First-principles data

crystal; symmetry; case; theory; remark; result
N-phase NbNaO3; -; Cd_Na center, on 1 of 8 sublattice sites; r2SCAN meta-GGA; doubtful; "cell spin magnetic moment 0.331 μ_B; maximum local spin moment 0.043 μ_B"
monoclinic V2Se3SH2; Pm; -; HSE06+D3(BJ); -; median energy of optical transitions 4.121 eV